gaseous WF5(NEt2)⁺, doublet, cation of: (diethylamido)pentafluorotungsten by ωB97X-D3(BJ) (remark: the ion is at best metastable) => max. Hirshfeld spin on any one F atom 0.01, Hirshfeld spin population of the diethylamido group 0.93
gaseous CF3NO⁻, doublet, anion of: trifluoronitrosomethane by ωB97X-D3(BJ) => max. Hirshfeld spin on any one F atom 0.02, Hirshfeld atomic spin population of carbon 0.06, Hirshfeld atomic spin population of nitrogen 0.41, Hirshfeld atomic spin population of oxygen 0.48
gaseous WF5(NHtBu)⁻, doublet, anion of: (tert-butylamido)pentafluorotungsten by ωB97X-D3(BJ) => max. Hirshfeld spin on any one F atom 0.06, Hirshfeld spin population on the tert-butylamido ligand 0.04
gaseous CF3CHFCF3⁺, doublet, cation of: 1,1,1,2,3,3,3-heptafluoropropane by ωB97X-D3(BJ) => max. Hirshfeld spin on any one F atom 0.13, lowest Hirshfeld spin population on one C atom that bears no H 0.03, highest Hirshfeld spin population on one C atom that bears no H 0.21, Hirshfeld spin on the CH unit 0.34
gaseous [(NbF5)2]⁺, doublet, cation of: niobium pentafluoride dimer by ωB97X-D3(BJ) => max. Hirshfeld spin on any one F atom 0.91
gaseous MoF3Cl⁺, doublet, cation of: chlorotrifluoromolybdenum by ωB97X-D3(BJ) => max. Hirshfeld spin on any one F atom 0.07, Hirshfeld atomic spin population of chlorine 0.10
gaseous IrF3(OH)⁻, triplet, anion of: trifluoro(hydroxo)iridium by ωB97X-D3(BJ) => max. Hirshfeld spin on any one F atom 0.08, spin population (Hirshfeld) of the hydroxido ligand 0.18
gaseous MoF5(NH2)⁺, doublet, cation of: amidopentafluoromolybdenum by ωB97X-D3(BJ) => max. Hirshfeld spin on any one F atom 0.01, Hirshfeld spin on NH2 0.95
gaseous TaF4(NHtBu)⁻, doublet, anion of: (tert-butylamido)tetrafluorotantalum by ωB97X-D3(BJ) => max. Hirshfeld spin on any one F atom 0.06, Hirshfeld spin population on the tert-butylamido ligand 0.08
gaseous TaF5(CO)⁻, doublet, anion of: carbonylpentafluorotantalum by ωB97X-D3(BJ) => max. Hirshfeld spin on any one F atom 0.05, spin population (Hirshfeld) of coordinated CO 0.51
gaseous TaF5(NMe3)⁻, doublet, anion of: pentafluoro(trimethylamine)tantalum by ωB97X-D3(BJ) => max. Hirshfeld spin on any one F atom 0.06, Hirshfeld spin population on the trimethylamine ligand 0.04
gaseous SiF3Cl⁻, doublet, anion of: chlorotrifluorosilane by ωB97X-D3(BJ) => max. Hirshfeld spin on any one F atom 0.10, Hirshfeld atomic spin population of chlorine 0.21
gaseous WF5(SH)⁻, doublet, anion of: pentafluoro(sulfanyl)tungsten by ωB97X-D3(BJ) => max. Hirshfeld spin on any one F atom 0.07, Hirshfeld spin population on the sulfanyl ligand 0.04
gaseous MoF5Cl⁺, doublet, cation of: chloropentafluoromolybdenum by ωB97X-D3(BJ) => max. Hirshfeld spin on any one F atom 0.01, Hirshfeld atomic spin population of chlorine 0.98
gaseous n-C3F7OCF=CF2⁻, doublet, anion of: perfluoro(propyl vinyl ether) by ωB97X-D3(BJ) => max. Hirshfeld spin on any one F atom 0.07, least positive Hirshfeld spin population of any carbon atom 0.00, max. Hirshfeld spin on any one C atom 0.49, Hirshfeld atomic spin population of oxygen 0.03
gaseous NbF5(OH2)⁻, doublet, anion of: aquapentafluoroniobium by ωB97X-D3(BJ) => max. Hirshfeld spin on any one F atom 0.06, Hirshfeld spin population on the aqua ligand 0.02
gaseous TiF4(NHMe2)⁻, doublet, anion of: (dimethylamine)tetrafluorotitanium by ωB97X-D3(BJ) => max. Hirshfeld spin on any one F atom 0.03, Hirshfeld spin population on the dimethylamine ligand 0.02
gaseous MoF3(NH2), name: amidotrifluoromolybdenum by ωB97X-D3(BJ) => max. Hirshfeld spin on any one F atom 0.13, Hirshfeld spin on NH2 0.09
gaseous WF5(NEt2)⁻, doublet, anion of: (diethylamido)pentafluorotungsten by ωB97X-D3(BJ) => max. Hirshfeld spin on any one F atom 0.05, Hirshfeld spin population of the diethylamido group 0.03
gaseous TaF5(C2H4)⁻, doublet, anion of: (ethylene)pentafluorotantalum by ωB97X-D3(BJ) => max. Hirshfeld spin on any one F atom 0.05, Hirshfeld spin population on the ethylene ligand 0.50